| compound | system | functional | remark | result |
|---|---|---|---|---|
| stack of α-In2Se3-type Ga2Se3 (fourfold side down), α-In2Se3-type Ga2Se3 (fourfold side up) and α-In2Se3-type Ga2Se3 (fourfold side down) (bottom to top) in AbBcA BcAaB AbBcA stacking | sites lettered from the bottom, anions in capitals | rev-vdW-DF2 with spin-orbit coupling | not checked against measurements | valence band maximum relative to the vacuum above (at 0.33 of the way from Γ to M) -6.129 eV; share of the valence band maximum on layer 1 from the bottom 50 %; share of the valence band maximum on layer 2 from the bottom 49 %; share of the valence band maximum on layer 3 from the bottom 1 %; conduction band minimum relative to the vacuum above (at Γ) -5.530 eV; share of the conduction band minimum on layer 1 from the bottom 25 % |
| stack of MoSe2, MoSe2 and WSe2 (bottom to top) in AbA CaC BcB stacking | sites lettered from the bottom, anions in capitals, strained to a common lattice | rev-vdW-DF2 | not checked against measurements | valence band maximum relative to the vacuum above -5.155 eV; conduction band minimum relative to the vacuum above -4.098 eV |
| antiparallel bilayer of Bi2Se3 on InSe in AbbA BaCbA stacking | sites lettered from the bottom, anions in capitals, strained to a common lattice | r²SCAN+rVV10 | not checked against measurements | valence band maximum relative to the vacuum above (at 0.12 of the way from Γ to K) -5.854 eV; share of the valence band maximum on layer 1 from the bottom 57 %; share of the valence band maximum on layer 2 from the bottom 43 %; conduction band minimum relative to the vacuum above (at Γ) -4.791 eV; share of the conduction band minimum on layer 1 from the bottom 8 %; share of the conduction band minimum on layer 2 from the bottom 92 % |
| monolayer GeS in the SnS structure | at -2% strain along the zigzag axis with the other axis held, relaxed from a polar start | DFT (PBEsol) | not checked against measurements | valence band maximum relative to the vacuum above -4.421 eV; conduction band minimum relative to the vacuum above -3.419 eV |
| 5-layer stack of MoS2 in AbA BcB CbC BaB AbA stacking | sites lettered from the bottom, anions in capitals | HSE06 on r²SCAN+rVV10 geometries | not checked against measurements | valence band maximum relative to the vacuum above (at Γ) -5.796 eV; share of the valence band maximum on layer 1 from the bottom 3 %; share of the valence band maximum on layer 2 from the bottom 16 %; share of the valence band maximum on layer 3 from the bottom 35 %; share of the valence band maximum on layer 4 from the bottom 36 %; share of the valence band maximum on layer 5 from the bottom 9 % |
| an antiparallel bilayer of HfSe2 in AbC AcB stacking | at +2% biaxial strain, sites lettered from the bottom, anions in capitals | rev-vdW-DF2 | not checked against measurements | valence band maximum relative to the vacuum above -5.784 eV; conduction band minimum relative to the vacuum above -5.125 eV |
| antiparallel bilayer of MoSe2 in AbA BaB stacking | sites lettered from the bottom, anions in capitals | rev-vdW-DF2 with spin-orbit coupling | not checked against measurements | valence band maximum relative to the vacuum above (at Γ) -5.351 eV; share of the valence band maximum on layer 1 from the bottom 50 %; share of the valence band maximum on layer 2 from the bottom 50 %; conduction band minimum relative to the vacuum above (at 0.53 of the way from Γ to K) -4.193 eV; share of the conduction band minimum on layer 1 from the bottom 50 %; share of the conduction band minimum on layer 2 from the bottom 50 % |
| monolayer NbOBr2 in the NbOI2 structure | at -4% biaxial strain, relaxed from a polar start | PBEsol with spin-orbit coupling | not checked against measurements; it has no polar well | valence band maximum relative to the vacuum above (at S) -5.622 eV; conduction band minimum relative to the vacuum above (at Γ) -4.939 eV |
| two-layer H-MoTe2 slab with parallel orientation and AbA-BcB stacking order | at +1% biaxial strain, sites lettered from the bottom, anions in capitals | DFT-LDA | not checked against measurements | valence band maximum relative to the vacuum above -4.999 eV; conduction band minimum relative to the vacuum above -4.121 eV |
| a 5-layer stack of WS2 in AbA CaC BcB AbA BaB stacking | sites lettered from the bottom, anions in capitals | optB86b-vdW | not checked against measurements | valence band maximum relative to the vacuum above -5.246 eV; conduction band minimum relative to the vacuum above -4.183 eV |
| 5-layer stack of WSe2 in AbA CaC BcB CbC BaB stacking | sites lettered from the bottom, anions in capitals | rev-vdW-DF2 with spin-orbit coupling | not checked against measurements | valence band maximum relative to the vacuum above (at K) -5.032 eV; share of the valence band maximum on layer 1 from the bottom 99 %; share of the valence band maximum on layer 2 from the bottom 1 %; share of the valence band maximum on layer 3 from the bottom 0.00 %; share of the valence band maximum on layer 4 from the bottom 0.00 %; share of the valence band maximum on layer 5 from the bottom 0.00 % |
| MoSe2 (bottom)/H-MoSTe (top) bilayer with AbA BaB stacking and Te-Mo-S planes in ascending order | sites lettered from the bottom, anions in capitals, strained to a common lattice | DFT-LDA | not checked against measurements | valence band maximum relative to the vacuum above -6.175 eV; conduction band minimum relative to the vacuum above -5.358 eV |
| 2L α-In2Se3 (AbBcA/BaCcB, tetrahedral sides outward) | at +2% biaxial strain, sites lettered from the bottom, anions in capitals | rev-vdW-DF2 | not checked against measurements | valence band maximum relative to the vacuum above -5.251 eV; conduction band minimum relative to the vacuum above -4.956 eV |
| a bilayer of α-In2Se3-type Ga2S3 (fourfold side up) on α-In2Se3-type Ga2S3 (fourfold side down) in AbBcA CaBbC stacking | sites lettered from the bottom, anions in capitals | DFT-LDA | not checked against measurements | valence band maximum relative to the vacuum above -5.377 eV; conduction band minimum relative to the vacuum above -3.892 eV |
| monolayer SnTe in the SnS structure | at +4% strain along the armchair axis with the other axis held, relaxed from a polar start | r2SCAN meta-GGA | not checked against measurements | valence band maximum relative to the vacuum above -4.486 eV; conduction band minimum relative to the vacuum above -3.282 eV |
| two-layer PtS2 with antiparallel alignment and atomic planes ordered AbC AcB from bottom to top | sites lettered from the bottom, anions in capitals | optB86b-vdW | not checked against measurements | valence band maximum relative to the vacuum above -5.934 eV; conduction band minimum relative to the vacuum above -4.870 eV |
| antiparallel bilayer of CdI2-type ZnCl2 on H-MoTe2 in AbA BaC stacking | sites lettered from the bottom, anions in capitals, strained to a common lattice | r²SCAN+rVV10 | not checked against measurements | valence band maximum relative to the vacuum above (at K) -4.944 eV; share of the valence band maximum on layer 1 from the bottom 100 %; share of the valence band maximum on layer 2 from the bottom 0.00 %; conduction band minimum relative to the vacuum above (at K) -3.745 eV; share of the conduction band minimum on layer 1 from the bottom 100 %; share of the conduction band minimum on layer 2 from the bottom 0.00 % |
| an NbOI2-type monolayer of NbOI2 | at +2% strain along the metal-oxygen chain axis with the other axis held, relaxed from a polar start | PBEsol with spin-orbit coupling | not checked against measurements | valence band maximum relative to the vacuum above (at Γ) -5.203 eV; conduction band minimum relative to the vacuum above (at Γ) -4.335 eV |
| a parallel bilayer of SnS2 on GaS in AbbA CaB stacking | sites lettered from the bottom, anions in capitals, strained to a common lattice | optB86b-vdW | not checked against measurements | valence band maximum relative to the vacuum above -6.272 eV; conduction band minimum relative to the vacuum above -5.369 eV |
| monolayer NbOCl2 in the NbOI2 structure | at +2% strain along the metal-oxygen chain axis with the other axis held, relaxed from a polar start | DFT-LDA | not checked against measurements | valence band maximum relative to the vacuum above -6.070 eV; conduction band minimum relative to the vacuum above -5.277 eV |
| 5-layer stack of BN in Ab Bc Cb Ba Ac stacking | sites lettered from the bottom, anions in capitals | r²SCAN+rVV10 | not checked against measurements | valence band maximum relative to the vacuum above (at K) -5.729 eV; share of the valence band maximum on layer 1 from the bottom 100 %; share of the valence band maximum on layer 2 from the bottom 0.00 %; share of the valence band maximum on layer 3 from the bottom 0.00 %; share of the valence band maximum on layer 4 from the bottom 0.00 %; share of the valence band maximum on layer 5 from the bottom 0.00 % |
| an antiparallel bilayer of PtSe2 in AbC AcB stacking | under a vertical pressure of 4 GPa, sites lettered from the bottom, anions in capitals | optB86b-vdW | not checked against measurements | valence band maximum relative to the vacuum above -4.981 eV; conduction band minimum relative to the vacuum above -4.643 eV |
| parallel two-layer stack with GaS (AbbA) below and PtS2 (BcA) above | sites lettered from the bottom, anions in capitals, strained to a common lattice | optB86b-vdW | not checked against measurements | valence band maximum relative to the vacuum above -6.207 eV; conduction band minimum relative to the vacuum above -4.750 eV |
| two-layer HfS2 with antiparallel alignment and atomic planes ordered AbC AcB from bottom to top | under a vertical pressure of 8 GPa, sites lettered from the bottom, anions in capitals | HSE06 on r²SCAN+rVV10 geometries | not checked against measurements | valence band maximum relative to the vacuum above (at 0.21 of the way from Γ to K) -6.884 eV; share of the valence band maximum on layer 1 from the bottom 49 %; share of the valence band maximum on layer 2 from the bottom 51 %; conduction band minimum relative to the vacuum above (at M) -4.950 eV; share of the conduction band minimum on layer 1 from the bottom 59 %; share of the conduction band minimum on layer 2 from the bottom 41 % |
| vdW bilayer of InSe with zero twist angle and AbbA BccB stacking | under a vertical pressure of 8 GPa, sites lettered from the bottom, anions in capitals | rev-vdW-DF2 | not checked against measurements | valence band maximum relative to the vacuum above -5.548 eV; conduction band minimum relative to the vacuum above -4.869 eV |
| monolayer of PtSe2 stacked on an identically oriented HfSe2 monolayer in the AbC BcA arrangement | sites lettered from the bottom, anions in capitals, strained to a common lattice | optB86b-vdW | not checked against measurements | valence band maximum relative to the vacuum above -5.627 eV; conduction band minimum relative to the vacuum above -5.173 eV |
| an antiparallel bilayer of HfSe2 on GaSe in AbbA BaC stacking | sites lettered from the bottom, anions in capitals, strained to a common lattice | r²SCAN+rVV10 | not checked against measurements | valence band maximum relative to the vacuum above (at Γ) -5.907 eV; share of the valence band maximum on layer 1 from the bottom 0.00 %; share of the valence band maximum on layer 2 from the bottom 100 %; conduction band minimum relative to the vacuum above (at M) -4.976 eV; share of the conduction band minimum on layer 1 from the bottom 1 %; share of the conduction band minimum on layer 2 from the bottom 99 % |
| a bilayer of H-WSTe (Te-W-S from the bottom) on MoSe2 in AbA CaC stacking | sites lettered from the bottom, anions in capitals, strained to a common lattice | DFT-LDA | not checked against measurements | valence band maximum relative to the vacuum above -6.027 eV; conduction band minimum relative to the vacuum above -5.199 eV |
| 180°-twisted bilayer with a lower MoS2 layer on AbA sites and an upper WS2 layer on BaB sites | sites lettered from the bottom, anions in capitals, strained to a common lattice | r²SCAN+rVV10 | not checked against measurements | valence band maximum relative to the vacuum above (at Γ) -5.604 eV; share of the valence band maximum on layer 1 from the bottom 40 %; share of the valence band maximum on layer 2 from the bottom 60 %; conduction band minimum relative to the vacuum above (at K) -4.357 eV; share of the conduction band minimum on layer 1 from the bottom 100 %; share of the conduction band minimum on layer 2 from the bottom 0.00 % |
| MoSSe/WSe2 heterobilayer with AbA CaC stacking (MoSSe on top, S-Mo-Se from bottom to top) | sites lettered from the bottom, anions in capitals, strained to a common lattice | rev-vdW-DF2 with spin-orbit coupling | not checked against measurements | valence band maximum relative to the vacuum above (at K) -4.396 eV; share of the valence band maximum on layer 1 from the bottom 99 %; share of the valence band maximum on layer 2 from the bottom 1 %; conduction band minimum relative to the vacuum above (at K) -4.020 eV; share of the conduction band minimum on layer 1 from the bottom 0.00 %; share of the conduction band minimum on layer 2 from the bottom 100 % |
| a parallel bilayer of PtS2 on HfS2 in AbC AbC stacking | sites lettered from the bottom, anions in capitals, strained to a common lattice | HSE06 on r²SCAN+rVV10 geometries | not checked against measurements | valence band maximum relative to the vacuum above (at 0.25 of the way from Γ to K) -6.829 eV; share of the valence band maximum on layer 1 from the bottom 24 %; share of the valence band maximum on layer 2 from the bottom 76 %; conduction band minimum relative to the vacuum above (at M) -5.119 eV; share of the conduction band minimum on layer 1 from the bottom 99 %; share of the conduction band minimum on layer 2 from the bottom 1 % |
| monolayer SnS2 on a polar monolayer of α-In2Se3-type Ga2S3 | 1×1 on 1×1 cells, the polar layer strained to fit, the polar layer's dipole away from SnS2, which lies on its sixfold side | HSE06 on r²SCAN+rVV10 geometries | not checked against measurements | valence band maximum relative to the vacuum above (at 0.28 of the way from Γ to M) -7.411 eV; share of the valence band maximum on layer 1 from the bottom 3 %; share of the valence band maximum on layer 2 from the bottom 97 %; conduction band minimum relative to the vacuum above (at Γ) -5.001 eV; share of the conduction band minimum on layer 1 from the bottom 98 %; share of the conduction band minimum on layer 2 from the bottom 2 % |